{"compound": "Ga8TaTe7", "space_group": "Pm", "system": "middle pair", "method": "DFT-LDA", "mean density of states in a window of roughly ±0.4 eV centred on E_F [states/eV per atom]": 0.322}
{"compound": "Ti4VGe3", "space_group": "#15", "method": "r2SCAN meta-GGA", "mean density of states in a window of roughly ±0.4 eV centred on E_F [states/eV per atom]": 0.772}
{"compound": "Sc2PBi", "space_group": "#166", "method": "optB88-vdW", "mean density of states in a window of roughly ±0.4 eV centred on E_F [states/eV per atom]": 0.382}
{"compound": "Ta2WVS8", "space_group": "#156", "method": "r2SCAN+D3(BJ)", "mean density of states in a window of roughly ±0.4 eV centred on E_F [states/eV per atom]": 0.309, "DOS spin polarization near E_F [%]": -25.99, "maximum spin magnetic moment on a single atom [μ_B]": 1.006}
{"compound": "Zr5TiC6", "space_group": "P-1", "system": "O substituting for C (next to 6 Zr), 1 in 18", "method": "r2SCAN meta-GGA", "mean density of states in a window of roughly ±0.4 eV centred on E_F [states/eV per atom]": 0.155}
{"compound": "MgPd4Zn2Ga", "space_group": "#123", "system": "neutral vacancy on the Zn sublattice (VZn) (next to 4 Ga and 8 Pd), 32 atoms/cell", "method": "GGA-PBEsol", "mean density of states in a window of roughly ±0.4 eV centred on E_F [states/eV per atom]": 0.274}
{"compound": "Ti6Ni7Al16", "space_group": "Fm-3m", "system": "Zn substituting for Al (12-fold site), 1 in 16", "method": "DFT-LDA", "mean density of states in a window of roughly ±0.4 eV centred on E_F [states/eV per atom]": 0.452}
{"compound": "CoTi2Si2", "space_group": "P4/mbm", "system": "neutral Co-on-Si antisite, 30-atom cell", "method": "GGA-PBEsol", "mean density of states in a window of roughly ±0.4 eV centred on E_F [states/eV per atom]": 0.636}